DFT results

crystal & space group & case & method & remark & result \\
\hline
GeSi$_{2}$N$_{4}$ & #11 & (010) face, 7.4 Å thick film & DFT (PBE) & - & electron affinity 4.81 eV \\
HfPtS$_{4}$ & #10 & - & optB86b-vdW & doubtful: it includes the strain energy of another functional's geometry & E$_{form}$ -1.04 eV atom⁻¹ \\